Calculated properties

K substituting for Na (site 1 of 2) in Na2SrSnCl6 [R3] (1 in 8) was studied in r2SCAN+rVV10, where its substitution energy equals -0.1 eV.
Within vdW-DF2, Na4GaI5 (sodium gallium iodide) [No. 12] (remark: doubtful) is found to have an average electron effective mass of 0.60 mₑ.
Within HSE06 hybrid DFT, the (010) facet of Zn2MgSe2Te [No. 8] (film thickness 6.2 Å) is found to have an average distance from each atom to its closest neighbor of 2.470 Å, a separation of the film's two opposite outermost atomic planes of 4.677 Å and a closest atom–atom distance of 2.389 Å.
Within DFT-LDA, a (11-20)-oriented film of intermetallic Ir2CoAl (approximately 8 Å thick, with Ag on the outermost Al sites) is found to have a work function of 4.8 eV.